compound; symmetry; case; method; remark; result
EtI adsorbed on Mo(110), with half a layer of O in threefold hollows (2×1); -; coverage 0.89 per nm², intact; rev-vdW-DF2; -; shortest I_ads–Mo_surf bond distance 2.94 Å
non-polar orthorhombic (Pbcn) HfO2 with Al on 6.25% of the cation sites, compensating vacancies on 1.56% of the O sites and uncompensated vacancies on 1.56% of the O sites; -; σ = 0, single SQS configuration, Hf₃₀Al₂O₆₂; r2SCAN+rVV10; -; "mean q_B(Al) 2.60 e; mean q_B(Hf) 2.69 e; mean q_B(O) -1.39 e"
AlI* → Al* + I* step on the (111) surface of Al₃Sc with mixed Al/Sc termination; -; -; r2SCAN+rVV10//rev-vdW-DF2; this method puts whole depositions too far uphill; reaction energy with each species adsorbed separately -0.19 eV
amorphous In-Ga-Zn oxide (In:Ga:Zn = 4:1:1); -; "Zn atom (neighbours O at 1.86, 1.86 and 2.01 Å; nearest metal In at 3.02 Å; 2.51 Å from the defect) at an O vacancy (charge +2; the missing O was bonded to 3 In and 1 Zn; nearest metals In at 2.4 Å, In at 2.4 Å, In at 2.5 Å, Zn at 2.5 Å and Zn at 3.2 Å)"; LAK on r2SCAN geometries; "such values missed their lab check; a learned potential made the glass"; "⁶⁷Zn quadrupolar coupling constant C_Q 49.3 MHz; asymmetry parameter η of the electric field gradient tensor 0.69"
OH⁻ attack on SiH₃–OSiH₃ (molecular model of HSQ) in water with cleavage of the Si–O bond; -; 3 additional explicit water molecules, 1 M etchant, associative mechanism; PBE0-D3(BJ)/SMD//B3LYP-D4; "this method missed its lab check; the change with temperature is unreliable; rough, as its top isn't a saddle"; lg(k/s⁻¹) per bond from Eyring theory at 80 °C and c(etchant) = 1 mol/L 6.1
amorphous In-Ga-Zn-O (In:Ga:Zn = 10:1:1); -; "O atom (bonded to 2 In and 1 Ga; 3.94 Å from the defect) at an O vacancy (charge 0; the missing O was bonded to 3 In; nearest metals In at 1.7 Å, In at 2.1 Å, In at 2.1 Å, In at 3.1 Å and In at 3.6 Å)"; HSE06 on r2SCAN geometries; "such values missed their lab check; a learned potential made the glass"; ¹⁷O C_Q 4.84 MHz
the reaction CH2CHCHCH2* → CH2CHCHCH* + H* on Si-terminated C54-TiSi2(111); -; -; r2SCAN+rVV10//rev-vdW-DF2; the same calculation in rev-vdW-DF2 missed its lab check; "transition-state energy relative to the adsorbed reactant 1.07 eV; apparent activation energy relative to the gas-phase reactant -0.28 eV"
Ru; P63/mmc; solute Al on the (0001) surface, unreconstructed, with the A step (close-packed, with a square microfacet), on the vicinal (01-19) surface with terraces 10.5 Å wide on average, between A and B steps in turn, one Al per 8.1 Å of step, with Al as an adatom on the terrace, in an hcp hollow; GGA-PBEsol; -; "height relative to the unrelaxed terrace 1.83 Å; minimum Al-Ru distance 2.47 Å"
amorphous HfO₂ with 6.7×10¹⁴ OH/cm²; -; "reaction O-H* + Ru(EtCp)2 → O-Ru(EtCp)* + EtCpH (Ru(EtCp)2 = bis(ethylcyclopentadienyl)ruthenium) at a full inhibitor layer of aniline (bound by aniline + OH* → C6H6N* + H2O; 4.2 per nm²), less one molecule per cell,, cell footprint 1.19 nm², gas pressure set to 10 Pa"; transition-state theory on r2SCAN+rVV10; "not checked against measurements; no saddle was found; one patch of a glass that a learned potential made; the products lie above the transition state; with estimated vibrations"; base-10 logarithm of the reactive sticking coefficient, 250 °C -15.5
a-InGaZnO₄ obtained at a quenching rate of 3 K ps⁻¹; -; O atom (neighbours Ga at 1.88 Å (which has 5 O), Zn at 1.96 Å (4 O), Zn at 2.02 Å (4 O), In at 2.23 Å (6 O)), quenched structure 1, no defects; r²SCAN; "not checked against measurements; a learned potential made the glass"; initial-state contribution to the O 1s binding energy shift from the average over O atoms in the defect-free film 0.45 eV
bare (110)-oriented tungsten surface; -; "C atom (in C10H9ClHf; bonded to H, 2 C and Hf, and to W of the surface; one of 2 alike) of reacted HfCp2Cl2 (split into C10H9ClHf (on W), H (on W) and Cl (on W)), coverage 0.88 × 10¹⁴ cm⁻²"; RPBE ΔSCF on r2SCAN+rVV10 geometries; "its lab check passed, but had no case like this; other products may be lower"; C 1s core-level binding energy (CLBE, Fermi-level reference, aligned to one measured peak) 284.73 eV
gaseous MoCpF; -; name: (cyclopentadienyl)fluoromolybdenum; ωB97M-V//ωB97X-D3(BJ); -; "Mo 4d AO contribution to the excess-electron MO (optimized anion) 53 %; Mo 5s AO contribution to the excess-electron MO (optimized anion) 39 %; r_rms of the extra electron's orbital in the relaxed anion 1.9 Å"